3C-SiC, Cr at the C position, +2 charge state with 2 unpaired spins, chromium displaced to an interstitial-like position next to its vacated site, excluding scattering by free carriers | HSE06 (partly with r2SCAN force constants) + T-matrix and Boltzmann transport (remark: the same calculation in r2SCAN missed its lab check on dopants that give free carriers; the defect's scattering is probably a little low; leaves out scattering by the defect's spin or reorientation; may not be converged in the phonon mesh; from a small supercell, whose images affect the defect strongly; the force constants are rough) | phonon thermal conductivity at room temperature and a defect density of 1 × 10¹⁷ cm⁻³: 537 W/m-K | 300 K lattice thermal conductivity at a defect density of 1E18 cm-3: 507 W/m-K | phonon contribution to the thermal conductivity at room temperature with 1 × 10¹⁹ defects per cm³: 362 W/m-K | κL at room temperature with 1 × 10²⁰ defects/cm³: 159 W/m-K